Simulation summary

According to PBEsol+D3(BJ), a sheet of LiO₂Cl (P4₂/ncm, #138) (2 layers) has a hole mass (harmonic mean over directions) of 3.403 m_e.

According to DFT-r2SCAN, Ca₂GeP₂ (Cmc2₁, #36) has a hole mass (harmonic mean over directions) of 0.267 m_e.

At the DFT-HSE06 level, β-Sn3N4 (P63/m) (remark: doubtful) shows a hole mass (harmonic mean over directions) of 2.695 m_e.

According to DFT-r2SCAN, CaHgBr₂ (R3̄m, #166) has a hole mass (harmonic mean over directions) of 1.423 m_e.

According to DFT-r2SCAN, CuAg₂InTiSe₄ (P4̄2m, #111) (remark: doubtful) has a hole mass (harmonic mean over directions) of 1.658 m_e.

According to DFT-r2SCAN, SrHOBr (P63mc) has a hole mass (harmonic mean over directions) of 1.380 m_e.

According to DFT-r2SCAN, La₂Zr₂O₅Te₂ (I4/mmm, #139) has a hole mass (harmonic mean over directions) of 0.523 m_e.

At the DFT-PBEsol level, BaBiS2F (P4/nmm) shows a hole mass (harmonic mean over directions) of 0.327 m_e.